Calculated properties

rhombohedral Na2ScO6I (R-3) / DFT-PBEsol (remark: without LO-TO splitting) / highest-frequency Γ mode without LO–TO splitting 791 1/cm
SiTe2 (C2/c), neutral Li interstitial, 36-atom cell, Te-rich / rVV10 (remark: doubtful) / E_f -1.38 eV
La2PdCuO6, (11-20)-oriented film, approximately 8 Å thick / DFT-HSE06 (remark: doubtful) / electron affinity χ 5.55 eV
TiSiO4 (P63mc) / rigid-ion Morse (force field) / mean atomic volume 20.0 Å3/atom
FrRbK2Br4 (P2/m) / DFT-PBEsol / bulk modulus K 14 GPa
trigonal Mg3NbCo8 (P3m1), neutral missing Co atom (V_Co) (site 4 of 4), 36-atom supercell, elemental reference states / MACE-MPA-0 (machine-learned potential) / E_f 1.59 eV
K2C4N4IBr (C2/m) / DFT-PBEsol / formation energy 0.08 eV per atom
tetragonal HfZr4C4 (I4/m) / r²SCAN+SOC (remark: doubtful: it includes the strain energy of another functional's geometry) / formation energy -0.99 eV per atom